First-principles data

Ni_Si at the C-core Lomer edge dislocation in carborundum [#216] (Burgers vector 1/2⟨110⟩, line along ⟨110⟩, glide plane (001), core structure: 5/7 ring, one defect per 12.3 Å of line) was studied in HSE06 on r2SCAN geometries (remark: not checked against measurements; the crystal between the cell's cores is strongly sheared), where its charge transition level ε(0/-1) in the bulk, relative to the VBM equals 0.92 eV. Within r2SCAN, substitutional Cu on the In site at the In-core 90° Shockley partial in indium monophosphide [#216] (Burgers vector 1/6⟨112⟩, line along ⟨110⟩, glide plane (111), core structure: glide set, with the double-period reconstruction, one defect per 16.7 Å of line) (remark: not checked against measurements) is found to have a charge transition level ε(+2/0) at the dislocation core, relative to the bulk VBM of 0.61 eV, a charge transition level ε(0/-1) in the bulk, relative to the VBM of 0.20 eV and a charge transition level ε(-1/-2) in the bulk, relative to the VBM of 0.51 eV.